Re migration along the Σ5 (210)[001] symmetric tilt grain boundary in fcc Ir by r2SCAN (remark: this method missed its lab check) => energy of the substitutional Re above the most stable state of Re there 0.00 eV, energy of the pair of substitutional Re and a vacancy on Ir sites above the most stable state of Re there 1.20 eV, energy of the Re interstitial or interstitialcy above the most stable state of Re there 1.92 eV